DFT results

Compound; Space group; Functional; Result
C16H26Cl2CoN2O2; P-1; r2SCAN+rVV10; "electrons per atom (filled shells, C 2p) 2.9; band centre from the valence band top (filled shells, C 2p) -5.32 eV; electrons per atom (filled shells, O 2p) 4.8; band centre from the valence band top (filled shells, O 2p) -5.51 eV; electrons per atom (filled shells, Cl 3p) 5.7; band centre from the valence band top (filled shells, Cl 3p) -2.51 eV"
La4CAs; C2/c; r²SCAN; "electrons per atom (filled shells, La 5d) 2.1; electrons per atom (filled shells, La 4f) 0.2; band centre from the Fermi level (filled shells, La 4f) -1.55 eV; electrons per atom (filled shells, C 2p) 3.0; band centre from the Fermi level (filled shells, C 2p) -1.92 eV; electrons per atom (filled shells, As 4s) 1.5"
GaCo4; I4/m; r²SCAN; bulk modulus 185 GPa
BiZr4SbAs2; P-6m2; r²SCAN; bulk modulus 110 GPa
Fe2Ca2Si2C; C2/m; r²SCAN; resistivity times mean free path along worst axis 52.0 ×10⁻¹⁶ Ω m²
Al12Ni6Ca; R-3m; r²SCAN; resistivity times mean free path along worst axis 83.1 ×10⁻¹⁶ Ω m²
PdAcKO3; C2/m; r²SCAN; mean electron effective mass 0.48 electron masses
Mn3YCa2O9; Pnma; r2SCAN+U; formation energy -2.73 eV per atom
Sn3SrS4; Pm; r2SCAN+rVV10; "nearest neighbours (Sn–S) 2.54 Å; nearest neighbours (Sr–S) 2.99 Å"
CsCl-type plutonium arsenide; -; r²SCAN; "unscreened plasma energy of free electrons 1.84 eV; sunlight absorbed by an opaque piece 53 %; daylight through a 10 nm film 32 %; mean interband ε2 from 800 to 2500 nm 21"
orthorhombic perovskite RuPbO3; Pnma; r²SCAN; formation energy -1.13 eV per atom
AlGaLa; C2/m; r²SCAN; volume 23.4 Å³ per atom